Within PET-OMat-S (machine-learned potential), the (100) surface of Mg3Y2Co2 (Cmmm) (5.6 Å film) is found to have a γ_surf of 1.1 J/m².
Within SCAN+rVV10, the (010) face of IrSbS (No. 29) (film 18.1 angstroms in thickness) (remark: doubtful: it includes the strain energy of another functional's geometry) is found to have a γ_surf of 1.9 J/m².
Within PBEsol, the (11-20) surface of Ga3AlP2Sb2 (R3m) (8.2 Å film) is found to have a γ_surf of 0.5 J/m².
The (110) face of MgPt8 (No. 139) (film 17.6 angstroms in thickness) was studied in r2SCAN, where its γ_surf equals 2.0 J/m².
The (100) face of YHfSb (No. 129) (film 8.5 angstroms in thickness) was studied in HSE06 (remark: doubtful: it includes the strain energy of another functional's geometry), where its γ_surf equals 1.4 J/m².
Within r2SCAN, the (110) face of ScAu2Si (No. 63) (film 11.1 angstroms in thickness) is found to have a γ_surf of 1.5 J/m².
Within MS1, the (001) face of RbBeI3 (No. 12) (film 18.0 angstroms in thickness) (remark: doubtful: it includes the strain energy of another functional's geometry) is found to have a γ_surf of 0.0 J/m².
The (100) face of Mg2AgAlS4 (No. 121) (film 8.5 angstroms in thickness) was studied in PBEsol+D3(BJ) (remark: doubtful: it includes the strain energy of another functional's geometry), where its γ_surf equals 1.2 J/m².
The (100) face of InAu7Ge2 (No. 139) (film 8.7 angstroms in thickness) was studied in HSE06 (remark: doubtful: it includes the strain energy of another functional's geometry), where its γ_surf equals 0.5 J/m².
The (11-20) face of RbLiPdF6 (No. 149) (film 5.2 angstroms in thickness) was studied in BEEF-vdW (remark: doubtful: it includes the strain energy of another functional's geometry), where its γ_surf equals 0.7 J/m².
Within r2SCAN, the (101) face of FeBi2 (No. 140) (film 4.4 angstroms in thickness) (remark: doubtful: it includes the strain energy of another functional's geometry) is found to have a γ_surf of 0.4 J/m².
Within HSE12s, the (001) face of Ra2GeO4 (No. 139) (film 6.7 angstroms in thickness) (remark: doubtful: it includes the strain energy of another functional's geometry) is found to have a γ_surf of 0.2 J/m².
Within PBEsol, the (100) surface of Fe3Al2B2 (Cmmm) (7.2 Å film) is found to have a γ_surf of 3.1 J/m².
The (11-20) face of Pt2PdNi4 (No. 160) (film 4.0 angstroms in thickness) was studied in PBEsol, where its γ_surf equals 2.3 J/m².
The (001) face of SrAuP (No. 198) (film 9.8 angstroms in thickness) was studied in r2SCAN+SOC (remark: doubtful: it includes the strain energy of another functional's geometry), where its γ_surf equals 0.8 J/m².
Within r2SCAN, the (100) surface of Zn2In3 (P4/mbm) (3.6 Å film) is found to have a γ_surf of 0.6 J/m².
The (010) face of Pb2Cd2S3Te (No. 8) (film 4.1 angstroms in thickness) was studied in r2SCAN (remark: doubtful: the cells may differ in a second way, such as a distortion that only some of them made, so their differences needn't come from the stated change), where its γ_surf equals 0.2 J/m².
The (010) face of La3Au2As4 (No. 12) (film 8.4 angstroms in thickness) was studied in PBEsol, where its γ_surf equals 1.0 J/m².
The (101) face of V3B2 (No. 127) (film 5.3 angstroms in thickness) was studied in PBEsol, where its γ_surf equals 4.2 J/m².
The (110) face of Ir8In (No. 139) (film 11.6 angstroms in thickness) was studied in r2SCAN, where its γ_surf equals 3.1 J/m².
The (100) surface of SrRuSi3 (I4mm) (8.4 Å film) was studied in PET-OMAD-S (machine-learned potential), where its γ_surf equals 1.0 J/m².
Within PET-MAD-S 1.6+D3(BJ) (machine-learned potential), the (110) face of Cu2HgGeS2Se2 (No. 42) (film 8.4 angstroms in thickness) is found to have a γ_surf of 0.8 J/m².
The (11-20) face of Fe2CoNi4 (No. 160) (film 6.2 angstroms in thickness) was studied in MEAM (force field), where its γ_surf equals 2.1 J/m².
Within PBEsol, the (100) surface of Ag2Zn8Ga (C2/m) (20.1 Å film) is found to have a γ_surf of 1.2 J/m².